Simulation summary

[HSE06-D3(BJ)//r²SCAN+rVV10] H–Si(110) (every top-layer Si singly H-terminated), reaction SiH4 → SiH3* + H* (opening one of the surface's Si-Si bonds), A = 1.25 nm² per cell (remark: r2SCAN+rVV10 missed its lab check on barriers): activation barrier relative to the adsorbed state = 2.57 eV, transition-state energy referenced to the reactants at infinite separation = 2.35 eV
[HSE06 on r²SCAN geometries] amorphous InGaZnO_x (In/Ga/Zn molar ratio 4/2/3), Ga atom (bonded to 4 O; 3.15 Å from the defect) at an O vacancy holding two H (charge +2; as one H on metal and a hydroxyl; the missing O was bonded to 3 In; nearest metals In at 2.1 Å, In at 2.5 Å, Zn at 2.8 Å, In at 2.9 Å and Zn at 3.4 Å) (remark: such values missed their lab check; a learned potential made the glass): NQCC C_Q for Ga-71 = -14.6 MHz
[r²SCAN with semicore states] amorphous InGaZnO_x (In/Ga/Zn molar ratio 1/3/2), Ga atom (bonded to 5 O at 1.86 to 2.07 Å), melt-quench model no. 5, without defects (remark: such values missed their lab check; a learned potential made the glass): NQCC C_Q for Ga-71 = 14.0 MHz
[r2SCAN meta-GGA] amorphous InGaZnO_x (In/Ga/Zn molar ratio 3/1/1), O atom (bonded to 1 In and 2 Zn at 1.90 to 2.11 Å), melt-quench model no. 3, without defects (remark: such values missed their lab check; a learned potential made the glass): NQCC C_Q for ¹⁷O = 3.20 MHz, electric-field-gradient (EFG) asymmetry η = 0.23
[LAK on r²SCAN geometries] low-density amorphous InGaZnO4 (5.53 g/cm³), In atom (bonded to 6 O at 2.06 to 2.46 Å), melt-quench model no. 2, without defects (remark: such values missed their lab check, which had only other elements; a learned potential made the glass; the sign means little, as η is near 1): C_Q(¹¹⁵In) = 228 MHz
[optB88-vdW//rev-vdW-DF2] surface reaction SiCH3* + H* → CH4* + Si* on the Ir(111) surface (remark: not checked against measurements): reaction energy with each species adsorbed separately = 0.81 eV
[r2SCAN meta-GGA] SiO2 in No. 152, (10-11) cleavage, alpha-quartz phase, O termination on both faces, corrugated cut with an interlock depth of 0.76 Å (remark: the electronic state may change as the cut opens; this cut was chosen for its relaxed work, and a flat one may break fewer bonds; the indices depend on the axes' setting, which may be turned 180° about c from the usual one; on a k-mesh that may miss the band edges): calculated energy gap Eg with the separation across the cleavage plane rigidly increased by 0.15 Å = 6.46 eV, calculated energy gap Eg with the separation across the cleavage plane rigidly increased by 0.3 Å = 6.08 eV, calculated energy gap Eg with the separation across the cleavage plane rigidly increased by 0.45 Å = 5.50 eV, calculated energy gap Eg with the separation across the cleavage plane rigidly increased by 0.53 Å = 5.10 eV, calculated energy gap Eg with the separation across the cleavage plane rigidly increased by 0.6 Å = 4.72 eV, calculated energy gap Eg with the separation across the cleavage plane rigidly increased by 0.8 Å = 3.53 eV
[r²SCAN-D4//PBE0-D3(BJ)] gas-phase reaction Sn(iPr)Cl3 → SnCl3 + iPr: bond dissociation enthalpy at 298 K = 229.1 kJ mol⁻¹
[ωB97X-D3(BJ)] gaseous Ga(OAc)3⁻, doublet, rearranged, anion of: tris(acetato)gallium: E_ZPE = 4.176 eV
[RPBE on rescaled r²SCAN geometries] TiAl3 in I4/mmm, interstitial N, most stable site, N next to 4 Al and 2 Ti, N taken from NH3 with release of H2 (remark: not checked against measurements): solution energy E_sol excluding zero-point energy = 0.46 eV, solution energy including r2SCAN zero-point energy = 0.04 eV
[harmonic transition-state theory on optB88-vdW//rev-vdW-DF2] the reaction Al(acac)I2* → AlI2* + acac* on Al-terminated θ-CuAl2(001), acac: acetylacetonate (remark: the same calculation in rev-vdW-DF2 missed its lab check on barriers; DFT didn't follow the whole path): log10 of the reactive sticking coefficient at 300 °C = 0.0
[ωB97M-V//ωB97X-D3(BJ)] gas-phase dissociative ionization e⁻ + GaH2(SiMe3) → GaH(SiMe3)⁺ + H + 2 e⁻ (remark: not checked against measurements): thermochemical onset at 0 K = 9.10 eV
[rev-vdW-DF2] reaction Sc(N(CH3)2)3* + H* → Sc(N(CH3)2)2* + HN(CH3)2* on Al/Sc-terminated Al3Sc(111) (remark: this method puts whole depositions too far uphill): reaction energy with each species adsorbed separately = 0.24 eV
[ωB97M-V//ωB97X-D3(BJ)] the gas-phase ion-pair formation e⁻ + Cu(O2CH) → Cu⁺ + O2CH⁻ + e⁻ (remark: not checked against measurements): thermochemical onset at 0 K = 7.89 eV
[DFT (PBEsol)] rutile TiO2 with 1 Al for Ti and 1 P for Ti in 8 formula units, lowest arrangement found, stress-free, space group P1, the ideal rutile cell's axes a ≤ b, single domain at 0 K and fixed strain (remark: the same calculation in r2SCAN+rVV10 missed its lab check; the cell is polar, so this may be a frozen ferroelectric's response; undoped rutile TiO2 comes out much too soft): c-axis relative permittivity between −1 and +1 MV/cm = 51.8, polarization change ΔP from 0 to 1 MV/cm along the stiffer of the ±c directions = 4.24 μC/cm², Wst at 1 MV/cm (along c, stiffer sense) = 2.07 J/cm³, induced dipole moment per unit volume at 1 MV/cm along +c or −c, whichever is dielectrically softer = 4.76 μC/cm², dielectric energy storage density at 1 MV/cm along the more polarizable of the +c and −c directions = 2.41 J/cm³
[B3LYP-D4/C-PCM with no outer waters] [Cd(NO3)(H2O)5]+ in aqueous media, distorted pentagonal bipyramidal, singlet, ligand bound by 2 O; ligand, in any protonation state: nitrate: O–H bond length of the H with the most positive partial charge = 0.972 Å, zero point energy EZP = 355.2 kJ mol⁻¹, CN of Cd = 7
[r²SCAN-D4/SMD//B3LYP-D4] aqueous cleavage of the Si-O bond of Si(CH3)3-OSiH3 (a cluster model of a low-k organosilicate) by NH2OH (by its O), associative pathway, 3 additional explicit waters, etchant concentration 1 mol/L (remark: this method missed its lab check): Δ‡G at 25 °C (greatest increase from the reactants or any preceding local minimum) = 107.9 kJ mol⁻¹, lg(k/s⁻¹) per bond from Eyring theory at 25 °C and c(etchant) = 1 mol/L = -6.1
[RPBE] O vacancy near the interface of HfO2/SiO2 on the (110) surface of Si, 1.9 Å into the amorphous SiO2 from interface 1, the upper (110) face of Si against SiO2, total charge 0, reaction: Si-Si + H2 → Si-H + H-Si (remark: one path at one site in one model; not checked against measurements): energy barrier from the initial state to the transition state = 1.86 eV, reverse activation energy = 2.28 eV, total-energy change from initial to final state = -0.41 eV
[r²SCAN-D4//ωB97X-D3(BJ)] SiCl2Br⁺ formation from gas-phase SiCl2BrI (e⁻ + SiCl2BrI → SiCl2Br⁺ + I + 2e⁻) (remark: not checked against measurements): thermochemical onset at 0 K = 10.79 eV
[HSE06 hybrid DFT] GaN, Sn(Ga)-V(Ga) associate, total spin moment of 1 μB in the -1 charge state and 0 μB in the -2 charge state (remark: the carrier changes its orbital on the way; such barriers missed their lab check, and real ones can be far lower): classical barrier for electron capture at charge state -1 (configuration-coordinate diagram) = 0.15 eV, non-radiative electron-capture barrier by Marcus theory, starting from charge state -1 = 0.20 eV, hole capture barrier from Marcus theory (initial charge state -2) = 0.71 eV
[HSE06 hybrid DFT] baddeleyite-type HfO2, Ti(Hf)-V(O) associate, charge -2, spin 1, on the O site with 4 Hf at a mean 2.20 Å, about C1 symmetry, nucleus: O with 2 Hf at 1.98 to 2.06 Å and 1 Ti at 2.13 Å, 2.13 Å from the atom with the most spin: ¹⁷O A-tensor eigenvalue of smallest magnitude = 1.11 MHz, principal component of A(¹⁷O) with the second-largest magnitude = 2.28 MHz, ¹⁷O A-tensor eigenvalue of largest magnitude = 3.21 MHz, core spin-polarisation contribution to A_iso(¹⁷O) = -0.28 MHz
[DFT (PBEsol)] Al0.75Sc0.25N (wurtzite), Mg content 2.08% and Hf content 2.08% of cation sites, 0 GPa, Al34Sc12HfMgN48 quasirandom supercell, single configuration, one polar domain (remark: not checked against measurements): piezoelectric stress coefficient e33 = 2.39 C m⁻², piezoelectric stress coefficient e31 = -0.73 C m⁻², piezoelectric stress coefficient e15 = -0.29 C m⁻², e31,eff of a substrate-clamped thin film = -2.15 C m⁻²
[optB88-vdW//rev-vdW-DF2] MoHO2Br(ads) → MoO2Br(ads) + H(ads) on the Mo(110) surface (remark: this method puts whole depositions too far uphill): reaction energy with each species adsorbed separately = -0.19 eV
[ωB97M-V without VV10//ωB97X-D3(BJ)] gaseous PbOCl2, name: dichlorooxolead (remark: not checked against measurements): mean static electronic polarisability = 11.4 Å³
[CCSD(T)//ωB97X-D3(BJ)] RhF2⁺ formation from gas-phase RhF3 (e⁻ + RhF3 → RhF2⁺ + F + 2e⁻) (remark: not checked against measurements): thermochemical onset at 0 K = 13.34 eV
[HSE06-D3(BJ)//r²SCAN+rVV10 with a CCSD(T) cluster correction] otherwise H-covered Ge(110), reaction Br* + H* → HBr(g) (recombinative desorption) at two bonded surface atoms (Ge-Br and Ge-H), 1.36 nm² cell (remark: not checked against measurements): reaction energy to the separated products = 2.34 eV, reaction energy ΔE before by-product desorption, products adsorbed = 2.00 eV, E_des (product) = 0.34 eV
[CCSD(T)//ωB97X-D3(BJ)] gas-phase oxidative addition RhCp(CO) + CH4 → RhH(CH3)Cp(CO) (remark: the same calculation in ωB97M-V missed its lab check on activation energies; its basis overbinds saddles with such heavy atoms, so the barrier is probably too low): TS enthalpy at 298 K relative to separated reactants (singlet pathway, step 2 of 2) = -39.9 kJ mol⁻¹
[DLPNO-CCSD(T)/CBS//B3LYP-D4 plus ωB97M-V/SMD solvation with no outer waters and a literature proton hydration energy] aqueous H⁺ dissociation ([MoO2(C2H3O2)(OH)(H2O)2] = [MoO3(C2H3O2)]⁻ + 2 H2O + H⁺), ligand, in any protonation state: acetate (remark: the same calculation in ωB97M-V/SMD missed its lab check; the method's mean absolute error on like measurements is 4.4 log units): dissociation constant (pKa, 25 °C) = -1.1
[ωB97M-V//ωB97X-D3(BJ)] gaseous Rh(PH3), name: (phosphine)rhodium (remark: a ground state's spin is unsure; more diffuse functions might bind the anion more): energy change on structural relaxation of the anion after vertical electron attachment = -0.03 eV
[DD-r²SCAN] β-Si3N4 in No. 176, Ta(Si), total spin moment of 1 μB in the 0 charge state and 0 μB in the -1 charge state (remark: the spin is unsure; a lower electronic state was found; such values missed their lab check): FWHM at 0 K of the luminescence from electron capture by a centre of charge 0 = 0.51 eV, spectral width of the emission at T = 0 K (h⁺ capture, initial q = -1) = 0.63 eV
[r²SCAN+rVV10] methylated silica glass (SiCOH) with three Si atoms per methyl group (simulation cell Si30C10O55H30), reaction Si-CH3 + H2O → Si-OH + CH4 of one molecule with one Si-CH3 bond, at one 1.83 Å bond picked as typical, with the attacked Si bonded to O at 1.61, O at 1.63, O at 1.65 and C at 1.83 Å, and the leaving C to 3 H and 1 Si at angles of 110°, 111° and 112° to the bond, with the molecule beside it, before it reacts (remark: the glass is a bond-switching model): r(Si_attacked–C_leaving) = 1.83 Å, internuclear distance r between the attacked silicon and the oxygen of the attacking molecule = 4.93 Å, r(O_mol···H_transferred) = 0.97 Å, r(leaving C···transferred H) = 4.63 Å
[B2GP-PLYP-D3(BJ)//ωB97X-D3(BJ)] the gas-phase dissociative ionization e⁻ + GeHMe2 → GeMe2 + H⁺ + 2 e⁻ (remark: not checked against measurements; a structure keeps a stray imaginary mode): thermochemical onset at 0 K = 15.83 eV